{"formula": "CuB3SeS3", "sg": "C2/m", "xc": "DFT (r2SCAN)", "formation energy [eV per atom]": -0.3}
{"formula": "NaLiB2C2", "sg": "P-3m1", "xc": "TASK", "theoretical band gap [eV]": 1.4}
{"formula": "MgAl10O16", "sg": "R3m", "case": "temperature: 300, grain: 20, mass of: Mg, mass: 65.4", "xc": "Boltzmann equation in the hybrid HSE06, with Mg's mass set to 65.4", "share of the lattice thermal conductivity that is tunnelling between modes at 300 K by the Boltzmann equation in HSE06, with one element's mass changed [%]": 6.82, "share of the heat-carrying phonons' scattering that is by four-phonon collisions at 300 K by the Boltzmann equation in HSE06, with one element's mass changed [%]": 2.0, "free path beyond which half of the heat is carried at 300 K by the Boltzmann equation in HSE06, with one element's mass changed [nm]": 102.1, "lattice thermal conductivity along a at 300 K by the Boltzmann equation in HSE06, with one element's mass changed [W/(m K)]": 20.91, "lattice thermal conductivity along b at 300 K by the Boltzmann equation in HSE06, with one element's mass changed [W/(m K)]": 20.91, "lattice thermal conductivity along c at 300 K by the Boltzmann equation in HSE06, with one element's mass changed [W/(m K)]": 20.65}
{"formula": "Sc3ZnN", "sg": "Pm-3m", "xc": "DFT (PBEsol)", "density [g/cm³]": 4.31, "energy above competing phases [meV/atom]": 18, "states at Fermi level [per eV per atom]": 0.68}
{"formula": "Ni3As2Se", "sg": "P6_3/mmc", "case": "spin-orbit: if heavy", "xc": "phonons alone in r2SCAN, at 300 K", "phonon-limited resistivity at 300 K in r2SCAN, with any correction for spin-orbit coupling [μΩ cm]": 21.06, "mean free path of electrons at 300 K in r2SCAN, with any correction for spin-orbit coupling [nm]": 4.6}
{"formula": "K4ZnSeS2", "sg": "P21", "case": "(112) surface", "xc": "DFT (r2SCAN)", "surface energy [J/m²]": 0.2}
{"formula": "Mg2In4Se3S5", "sg": "Cm", "xc": "hybrid DFT (HSE06)", "theoretical least direct gap [eV]": 2.15}
{"formula": "(1-12) Y4Si3H4Br4F10 surface", "sg": "P-1", "xc": "DFT (r2SCAN)", "remark": "may be polar", "surface energy [J/m²]": 0.4}
{"formula": "perovskite SrHfS3", "sg": "Pnma", "case": "gap: G0W0, wavelength: 248, thickness: 500", "xc": "r2SCAN+rVV10", "theoretical Kane energy of the transition across the least direct gap [eV]": 1.38}
{"formula": "Sr4AlNbO8", "sg": "P2_1/c", "xc": "r2SCAN+rVV10", "volume [Å³ per atom]": 14}
{"formula": "Ge4SiO4TeSe5", "sg": "C222_1", "xc": "hybrid DFT (HSE06)", "theoretical least direct gap [eV]": 2.81}
{"formula": "MnVO3-II", "xc": "DFT (r2SCAN)", "volume [Å³ per atom]": 10}
{"formula": "Rb2In2Sb2I", "sg": "I4/mmm", "xc": "DFT (PBEsol)", "density [g/cm³]": 4.72, "energy above competing phases [meV/atom]": 47, "states at Fermi level [per eV per atom]": 0.11}
{"formula": "Fe2Al2SiB6", "sg": "Cmmm", "xc": "DFT (PBEsol)", "remark": "the magnetic order is undecided", "net magnetic moment [μB per atom]": 0.0}
{"formula": "SrSn4", "sg": "Cmcm", "xc": "DFT (r2SCAN)", "net magnetic moment [μB per atom]": 0.0}
{"formula": "BiAsO4 (bismuth arsenate)", "sg": "P2_1/m", "xc": "r2SCAN+rVV10", "net magnetic moment [μB per atom]": 0.0}
{"formula": "CdTaS2", "sg": "P63/mmc", "xc": "rev-vdW-DF2", "volume [Å³ per atom]": 21}
{"formula": "chalcopyrite CdSiAs2", "sg": "I-42d", "xc": "r2SCAN+rVV10", "volume [Å³ per atom]": 24}
{"formula": "Ge2Te3", "sg": "R-3", "xc": "hybrid DFT (HSE06)", "theoretical band gap [eV]": 1.3}
{"formula": "Al4Si3O12", "sg": "C2/m", "xc": "hybrid DFT (HSE06)", "formation energy [eV per atom]": -2.9}
{"formula": "(101) Ba2Hg(BO3)2 surface", "sg": "Pnnm", "xc": "DFT (r2SCAN)", "ionization potential [eV]": 4.7}
{"formula": "Sr3Ca2Pt4Zn2P6", "sg": "P-3m1", "xc": "DFT (r2SCAN)", "volume [Å³ per atom]": 21}
{"formula": "Ag7CuI8", "sg": "F-43m", "xc": "r2SCAN+rVV10", "net magnetic moment [μB per atom]": 0.0}
{"formula": "MgIrAl2", "sg": "P4_2/mnm", "xc": "hybrid DFT (HSE06)", "density [g/cm³]": 6.30, "energy above competing phases [meV/atom]": 18}
{"formula": "AgCuIn2S4", "sg": "I-4", "xc": "DFT (r2SCAN)", "volume [Å³ per atom]": 23}
{"formula": "HfVO4", "sg": "C2/m", "xc": "r2SCAN+U", "remark": "the magnetic order is undecided", "net magnetic moment [μB per atom]": 0.2}
{"formula": "Tc (technetium)", "sg": "P6_3/mmc", "case": "(10-10) facet", "xc": "DFT (r2SCAN)", "work function [eV]": 4.6}
{"formula": "orthorhombic bismuth metasilicate", "sg": "Cmc2_1", "xc": "hybrid DFT (HSE06)", "net magnetic moment [μB per atom]": 0.0}
{"formula": "(11-20) CoBO3 surface", "sg": "P-31c", "case": "no spin", "xc": "DFT (r2SCAN)", "surface energy [J/m²]": 1.7}
{"formula": "(112) ordered Mg0.5Zn0.5Te surface", "sg": "P-4m2", "xc": "r2SCAN+rVV10", "surface energy [J/m²]": 0.4}
{"formula": "KFeS2", "sg": "P21/c", "xc": "DFT (r2SCAN)", "energy above competing phases [meV/atom]": 16}
{"formula": "Mn3Al3Si2N8", "sg": "P3m1", "xc": "DFT (r2SCAN)", "bulk modulus [GPa]": 193}